{"formula": "Cl-modified (100) Si (2×1 reconstruction, starting termination of one H per dimer atom, 6.8 Cl-for-H substitutions per nm²)", "case": "recoil ejection of SiCl from the surface, recoil: 9.526 eV to whole SiCl, direction: outward normal, Si-Si bonds to surface: 3, depth of group's Si below highest atom: 1.94 Å, cell: 1.18 nm², temperature: 0 K, one trajectory", "xc": "r2SCAN molecular dynamics", "magnetic moment enclosed by the atom-centred spheres of the SiCl at a simulation time of 120.21 fs [μB]": 0.16, "magnetic moment enclosed by the atom-centred spheres of the SiCl at a simulation time of 153.44 fs [μB]": 0.24}